First-principles data

formula, symmetry, method, current spin polarization P (majority minus minority) [%], minimum directional plasma frequency [eV], ħω_p (largest principal component) [eV], resistivity–MFP product [10⁻¹⁶ Ω m²], "resistivity × electron MFP, best axis [10⁻¹⁶ Ω m²]", ρ_0λ along the worst transport axis [10⁻¹⁶ Ω m²]
Ir1 Ta1, #51, r2SCAN meta-GGA, 0.0, 4.26, 6.33, 9.2, 6.5, 13.0